DFT results

crystal & symmetry & case & functional & remark & result \\
\hline
LiTaIrIn & F-43m & - & PET-OMat-S (machine-learned potential) & - & B0 165 GPa \\
SnSi3 & P-3m1 & +3% uniaxial strain along [0001] & r2SCAN & without LO-TO splitting & highest phonon wavenumber at q = 0 (without LO–TO splitting) 456 cm^-1 \\